First-principles data

tetragonal Au7GeBi2 (P-4m2); r2SCAN meta-GGA; electron occupation of the 6s subshell per bismuth atom: 2.0; Bi 6s-band center vs. EF (occupied states): -11.12 eV; electron occupation of the 6p subshell per bismuth atom: 3.1; Bi 6p-band center vs. EF (occupied states): -3.46 eV
tetragonal La2Ni4Ge3Sb (P4mm); r2SCAN meta-GGA; electron occupation of the 5p subshell per antimony atom: 3.5; Sb 5p-band center vs. EF (occupied states): -3.68 eV
La6CoPtAu2 (P21/c); r2SCAN meta-GGA; electron occupation of the 5d subshell per platinum atom: 8.9; Pt 5d-band center vs. EF (occupied states): -3.91 eV; electron occupation of the 5d subshell per gold atom: 9.5; Au 5d-band center vs. EF (occupied states): -5.03 eV
tetragonal Pr2Ni2Cd (P4/mbm); r2SCAN meta-GGA; electron occupation of the 5d subshell per praseodymium atom: 2.5; Pr 5d-band center vs. EF (occupied states): -1.99 eV; electron occupation of the 3d subshell per nickel atom: 8.9; Ni 3d-band center vs. EF (occupied states): -1.65 eV; electron occupation of the 4d subshell per cadmium atom: 9.9; Cd 4d-band center vs. EF (occupied states): -8.89 eV
orthorhombic LaRu2Ga5 (Immm); r2SCAN meta-GGA; electron occupation of the 5d subshell per lanthanum atom: 2.0; La 5d-band center vs. EF (occupied states): -2.38 eV; electron occupation of the 4f subshell per lanthanum atom: 0.2; La 4f-band center vs. EF (occupied states): -1.44 eV; electron occupation of the 4d subshell per ruthenium atom: 7.5; Ru 4d-band center vs. EF (occupied states): -2.22 eV
orthorhombic Sc3Mg4Al (Immm); r2SCAN meta-GGA; electron occupation of the 3d subshell per scandium atom: 2.1; Sc 3d-band center vs. EF (occupied states): -1.17 eV; electron occupation of the 3p subshell per aluminum atom: 2.8; Al 3p-band center vs. EF (occupied states): -2.18 eV
triclinic La2Mo2O9 (P1); r2SCAN meta-GGA; electron occupation of the 5d subshell per lanthanum atom: 1.0; occupied La 5d band centre relative to the VBM: -2.75 eV; electron occupation of the 4f subshell per lanthanum atom: 0.2; occupied La 4f band centre relative to the VBM: -1.67 eV; electron occupation of the 4d subshell per molybdenum atom: 3.4; occupied Mo 4d band centre relative to the VBM: -4.06 eV
monoclinic KSrCoBr5 (C2/c); r2SCAN+U+rVV10; electron occupation of the 3p subshell per potassium atom: 6.0; occupied K 3p band centre relative to the VBM: -11.94 eV; electron occupation of the 3d subshell per cobalt atom: 7.3; occupied Co 3d band centre relative to the VBM: -3.05 eV; electron occupation of the 4p subshell per bromine atom: 5.7; occupied Br 4p band centre relative to the VBM: -1.17 eV
tetragonal Tl4OF2 (I-42m); r2SCAN+rVV10; electron occupation of the 6s subshell per thallium atom: 1.6; occupied Tl 6s band centre relative to the VBM: -4.00 eV; electron occupation of the 6p subshell per thallium atom: 0.8; occupied Tl 6p band centre relative to the VBM: -3.43 eV; electron occupation of the 2p subshell per oxygen atom: 4.9; occupied O 2p band centre relative to the VBM: -1.89 eV
SrLaCuSi3 (Fmmm); r2SCAN meta-GGA; electron occupation of the 3p subshell per silicon atom: 3.2; Si 3p-band center vs. EF (occupied states): -2.86 eV
tetragonal Np(P2S6)2 (I41/a); r2SCAN meta-GGA; electron occupation of the 6d subshell per neptunium atom: 2.2; electron occupation of the 5f subshell per neptunium atom: 3.9; occupied Np 5f band centre relative to the VBM: -0.66 eV; electron occupation of the 3p subshell per phosphorus atom: 2.8; electron occupation of the 3p subshell per sulfur atom: 4.4; occupied S 3p band centre relative to the VBM: -2.40 eV
tetragonal KZn2Ge2 (I4/mmm); r2SCAN meta-GGA; electron occupation of the 4p subshell per germanium atom: 3.6; Ge 4p-band center vs. EF (occupied states): -2.57 eV
monoclinic Sr2Ir2In3Sn (Cm); r2SCAN meta-GGA; electron occupation of the 5d subshell per iridium atom: 8.3; Ir 5d-band center vs. EF (occupied states): -2.20 eV; electron occupation of the 5s subshell per indium atom: 1.3; In 5s-band center vs. EF (occupied states): -5.64 eV; electron occupation of the 5p subshell per indium atom: 2.3; In 5p-band center vs. EF (occupied states): -2.74 eV
tetragonal Ti4SiBi2 (I4/mcm); r2SCAN meta-GGA; electron occupation of the 6p subshell per bismuth atom: 3.7; Bi 6p-band center vs. EF (occupied states): -2.97 eV
triclinic C20H17NO2 (P1); r2SCAN+rVV10; electron occupation of the 2p subshell per carbon atom: 2.8; occupied C 2p band centre relative to the VBM: -5.49 eV; electron occupation of the 1s subshell per hydrogen atom: 0.7; occupied H 1s band centre relative to the VBM: -5.81 eV; electron occupation of the 2p subshell per oxygen atom: 4.2; occupied O 2p band centre relative to the VBM: -5.88 eV
monoclinic C12H14BiBr5N2 (P21); r2SCAN+rVV10; electron occupation of the 2p subshell per nitrogen atom: 2.7; occupied N 2p band centre relative to the VBM: -6.50 eV; electron occupation of the 1s subshell per hydrogen atom: 0.7; occupied H 1s band centre relative to the VBM: -6.10 eV; electron occupation of the 6s subshell per bismuth atom: 2.0; occupied Bi 6s band centre relative to the VBM: -9.46 eV
GeSeS (P21/c); r2SCAN+rVV10; electron occupation of the 4s subshell per germanium atom: 1.2; occupied Ge 4s band centre relative to the VBM: -9.51 eV; electron occupation of the 4p subshell per germanium atom: 2.2; electron occupation of the 4p subshell per selenium atom: 4.3; occupied Se 4p band centre relative to the VBM: -1.97 eV; electron occupation of the 3p subshell per sulfur atom: 4.5
Ba7Pt3 (P63mc); r2SCAN meta-GGA; electron occupation of the 5p subshell per barium atom: 6.0; Ba 5p-band center vs. EF (occupied states): -14.27 eV; electron occupation of the 5d subshell per platinum atom: 9.5; Pt 5d-band center vs. EF (occupied states): -2.79 eV
orthorhombic Y2PtIn3 (Pmm2); r2SCAN meta-GGA; electron occupation of the 4d subshell per yttrium atom: 2.0; Y 4d-band center vs. EF (occupied states): -2.43 eV; electron occupation of the 5d subshell per platinum atom: 9.0; Pt 5d-band center vs. EF (occupied states): -3.31 eV; electron occupation of the 5s subshell per indium atom: 1.1; In 5s-band center vs. EF (occupied states): -6.34 eV
trigonal La3Al4Si6 (P-3m1); r2SCAN meta-GGA; electron occupation of the 3p subshell per silicon atom: 3.0; Si 3p-band center vs. EF (occupied states): -3.34 eV
FeSb4O12 (P1); r2SCAN+U; electron occupation of the 2p subshell per oxygen atom: 5.0; occupied O 2p band centre relative to the VBM: -2.41 eV
orthorhombic Ca2Pd3As3 (Immm); r2SCAN meta-GGA; electron occupation of the 4d subshell per palladium atom: 9.3; Pd 4d-band center vs. EF (occupied states): -3.24 eV; electron occupation of the 4s subshell per arsenic atom: 1.7; As 4s-band center vs. EF (occupied states): -11.55 eV; electron occupation of the 4p subshell per arsenic atom: 4.0; As 4p-band center vs. EF (occupied states): -3.67 eV
tetragonal Sr2Ag3AuIn4 (P-4m2); r2SCAN meta-GGA; electron occupation of the 5p subshell per indium atom: 2.5; In 5p-band center vs. EF (occupied states): -2.35 eV
hexagonal SnNb3S6 (P63/mcm); r2SCAN meta-GGA; electron occupation of the 5s subshell per tin atom: 1.9; Sn 5s-band center vs. EF (occupied states): -5.78 eV; electron occupation of the 5p subshell per tin atom: 1.5; electron occupation of the 4d subshell per niobium atom: 4.1; electron occupation of the 3p subshell per sulfur atom: 4.4; S 3p-band center vs. EF (occupied states): -3.65 eV
tetragonal Nb2Ru5B2Sb (P4/mbm); r2SCAN meta-GGA; electron occupation of the 5s subshell per antimony atom: 1.3; Sb 5s-band center vs. EF (occupied states): -11.58 eV; electron occupation of the 5p subshell per antimony atom: 3.1; Sb 5p-band center vs. EF (occupied states): -5.45 eV
CaNi2Zn5 (Immm); r2SCAN meta-GGA; electron occupation of the 3d subshell per nickel atom: 9.1; Ni 3d-band center vs. EF (occupied states): -1.74 eV; electron occupation of the 3d subshell per zinc atom: 10; Zn 3d-band center vs. EF (occupied states): -7.38 eV
monoclinic LiSn(NH2)3 (P21/c); r2SCAN+rVV10; electron occupation of the 1s subshell per hydrogen atom: 0.4; occupied H 1s band centre relative to the VBM: -6.43 eV
Fe2Ge (P-62m); r2SCAN meta-GGA; electron occupation of the 3d subshell per iron atom: 6.9; Fe 3d-band center vs. EF (occupied states): -2.81 eV; electron occupation of the 4s subshell per germanium atom: 1.4; Ge 4s-band center vs. EF (occupied states): -10.16 eV; electron occupation of the 4p subshell per germanium atom: 3.2; Ge 4p-band center vs. EF (occupied states): -4.69 eV
Sr2Cu3AgSb4 (P-4m2); r2SCAN meta-GGA; electron occupation of the 3d subshell per copper atom: 9.8; Cu 3d-band center vs. EF (occupied states): -3.08 eV; electron occupation of the 4d subshell per silver atom: 9.8; Ag 4d-band center vs. EF (occupied states): -5.12 eV; electron occupation of the 5s subshell per antimony atom: 1.8; Sb 5s-band center vs. EF (occupied states): -9.53 eV
monoclinic C8H16N2O4 (P21); r2SCAN+rVV10; electron occupation of the 2p subshell per nitrogen atom: 3.8; occupied N 2p band centre relative to the VBM: -6.04 eV
V5GaB2 (I4/mcm); r2SCAN meta-GGA; electron occupation of the 3d subshell per vanadium atom: 3.9; V 3d-band center vs. EF (occupied states): -1.63 eV; electron occupation of the 4s subshell per gallium atom: 1.2; Ga 4s-band center vs. EF (occupied states): -7.07 eV; electron occupation of the 4p subshell per gallium atom: 2.7; Ga 4p-band center vs. EF (occupied states): -2.45 eV
monoclinic Ba6AsN2Br3 (C2/m); r2SCAN+rVV10; electron occupation of the 2p subshell per nitrogen atom: 4.8; occupied N 2p band centre relative to the VBM: -0.41 eV; electron occupation of the 4p subshell per bromine atom: 5.7; occupied Br 4p band centre relative to the VBM: -4.10 eV